{"formula": "ditantalum silicide", "sg": "I4/mcm", "case": "Si_Ta-V_Ta pair", "xc": "DFT-r2SCAN", "remark": "this method missed its lab check on diffusion in compounds; a lower path may exist", "migration barrier in the basal plane [eV]": 3.75, "activation enthalpy of diffusion perpendicular to c, ΔH_f + ΔH_m, at stoichiometry and 300 °C [eV]": 8.48, "activation energy for basal migration, measured from the lowest-lying metastable configuration on the path [eV]": 3.21, "migration energy along the c axis [eV]": 3.36, "defect formation energy plus migration barrier along the c axis, stoichiometric crystal at 300 °C [eV]": 8.08, "migration barrier along the c axis relative to the lowest metastable state on the path [eV]": 2.98}
{"formula": "MnP-type nickel monosilicide", "case": "vacancy-assisted diffusion of substitutional B on Si sites, path: the lowest for long-range travel along one line", "xc": "DFT-PBEsol", "remark": "not checked against measurements", "activation energy for migration [eV]": 0.97}
{"formula": "diffusion of the Mo self-interstitial in bulk tetragonal MoSi2", "xc": "r2SCAN+rVV10", "remark": "the same calculation in r2SCAN missed its lab check", "diffusion barrier [eV]": 1.38}
{"formula": "4H-SiC", "sg": "P63mc", "case": "N migration by the interstitial mechanism, path: the lowest for long-range travel within one plane, charge 0", "xc": "DFT-HSE06", "remark": "not checked against measurements", "activation energy for migration [eV]": 2.55}
{"formula": "Cu adatom on CuAl(20-1) (C2/m, Al/Cu-terminated)", "case": "ideal cut, cell with β = 125°", "xc": "DFT-PBEsol", "remark": "the same calculation in r2SCAN missed its lab check on pure metals' adatoms; a lower path may exist; a lower form of the defect may exist; another, rearranged cut of this plane is lower; this ideal face wouldn't be stable in equilibrium", "diffusion barrier E_m perpendicular to [0-10] [eV]": 1.47, "total activation energy of diffusion (E_form + E_mig), direction perpendicular to [0-10], stoichiometric crystal at 300 °C [eV]": 1.70}
{"formula": "Al adatom on the Al-terminated D0_22 Al3Ti(101) surface", "case": "ideal cut, lowest-energy termination", "xc": "DFT-PBEsol", "remark": "the same calculation in r2SCAN missed its lab check on pure metals' adatoms", "diffusion barrier E_m along [010] [eV]": 0.45, "E_a of diffusion ∥ [010], formation energy included, stoichiometric crystal at 300 °C [eV]": 1.11, "diffusion barrier E_m perpendicular to [010] [eV]": 0.47, "total activation energy of diffusion (E_form + E_mig), direction perpendicular to [010], stoichiometric crystal at 300 °C [eV]": 1.12}
{"formula": "diamond cubic silicon", "case": "vacancy-assisted diffusion of substitutional Sb on Si sites, path: the lowest for long-range travel, charge +1", "xc": "DFT-r2SCAN", "activation energy for migration [eV]": 0.98}
{"formula": "C54-titanium disilicide", "case": "vacancy-assisted diffusion of substitutional B on Si sites, path: the lowest for long-range travel along one line", "xc": "RPBE", "remark": "not checked against measurements", "activation energy for migration [eV]": 0.78}